[TPSS] Ti3AlCrN5 (Cm): total magnetic moment per atom = 0.1 μB per atom
[PW91] NiFe, (110)-oriented film, film thickness ~9 Å, {100}-oriented with respect to the parent cubic axes: total magnetic moment per atom = 1.7 μB per atom
[LDA] Co5AgPd (P2_1/m): total magnetic moment per atom = 1.2 μB per atom
[r²SCAN] KFe2As2 (I4/mmm), (101) surface plane, slab thickness = 3.6 Å (remark: doubtful: the k-mesh, or the interpolation on it, may be too coarse): total magnetic moment per atom = 0.9 μB per atom
[r²SCAN] C40 CrSi2, (0001) surface plane, slab thickness = 4.2 Å: total magnetic moment per atom = 0.7 μB per atom
[GGA-PBE] CoPd (R-3m), (10-10) surface, 4.6 Å film: total magnetic moment per atom = 1.1 μB per atom
[GGA-PBEsol] GdBi2O4I (P4/mmm): total magnetic moment per atom = 0.9 μB per atom
[GGA-PBEsol] CoAgCu2 (P-6m2), (11-20) surface plane, slab thickness = 7.8 Å: total magnetic moment per atom = 0.4 μB per atom
[GGA-PBE] MnSb, (11-20) film, about 8 Å thick, with Ti for the outermost Mn: total magnetic moment per atom = 0.9 μB per atom
[LDA] MnO, (001)-oriented film, thickness ≈ 11 Å (remark: not the ground state): total magnetic moment per atom = 2.4 μB per atom
[r²SCAN] CrAu4 (I4/m), (110) surface, 13.9 Å film: total magnetic moment per atom = 0.8 μB per atom
[GGA-PBEsol] MnZn (Pm-3m), (110) surface, 6.2 Å film: total magnetic moment per atom = 1.7 μB per atom
[GGA-PBEsol] CrFe2, (10-10)-oriented film, film thickness ~10 Å, {211}-oriented with respect to the parent cubic axes: total magnetic moment per atom = 1.3 μB per atom
[RPBE] FeGe2TaO6 (Fm-3m): total magnetic moment per atom = 0.1 μB per atom
[GGA-PBEsol] CuNi3 (Pm-3m) (remark: doubtful): total magnetic moment per atom = 0.3 μB per atom
[GGA-PBE] Fe5Co2Pt2Ni (P2/m): total magnetic moment per atom = 1.8 μB per atom
[WC] CdAlCrS4 (Imma): total magnetic moment per atom = 0.4 μB per atom
[WC] Heusler MnNi2Sb (Fm-3m), (110) surface, 8.4 Å film: total magnetic moment per atom = 1.0 μB per atom
[GGA-PBEsol] Fe8Co4NiPd3 (Pmm2): total magnetic moment per atom = 1.8 μB per atom
[r²SCAN] MoFe2B4 (Immm), (001) surface plane, slab thickness = 6.3 Å: total magnetic moment per atom = 0.6 μB per atom
[GGA-PBEsol] FeNiB (Fmmm): total magnetic moment per atom = 0.5 μB per atom
[r²SCAN] Ti, (001)-oriented film, ≈12 Å thick, Ti → Fe substitution at the outermost Ti sites: total magnetic moment per atom = 0.7 μB per atom
[GGA-PBE] MnFe6 (C2/m), (100) surface plane, slab thickness = 4.4 Å: total magnetic moment per atom = 2.4 μB per atom
[r²SCAN] CoNiAg2Cu4 (P4/nmm): total magnetic moment per atom = 0.2 μB per atom
[GGA-PBE] FeSi, (10-10) film, about 7 Å thick, with Ge for the outermost Si: total magnetic moment per atom = 0.6 μB per atom
[HSEsol] VCr2AlO6 (R3) (remark: not the ground state): total magnetic moment per atom = 0.8 μB per atom
[WC] L12 Fe3Ni, (111) surface plane, slab thickness = 8.3 Å: total magnetic moment per atom = 2.2 μB per atom
[GGA-PBEsol] L21 MnNi2Sn, (110) surface plane, slab thickness = 4.2 Å: total magnetic moment per atom = 1.1 μB per atom
[GGA-PBE] FeCo2Pt3 (C2/m), (010) surface, 3.8 Å film: total magnetic moment per atom = 1.4 μB per atom
[GGA-PBEsol] CoFe, (010)-oriented film, film thickness ~10 Å, {110}-oriented with respect to the parent cubic axes: total magnetic moment per atom = 2.2 μB per atom
[vdW-DF-C09] Mn2PdNi (P4/mmm), (110) surface plane, slab thickness = 4.1 Å: total magnetic moment per atom = 2.2 μB per atom
[GGA-PBEsol] NiAs-type CrSb (P6_3/mmc), (11-20) surface plane, slab thickness = 8.0 Å: total magnetic moment per atom = 1.5 μB per atom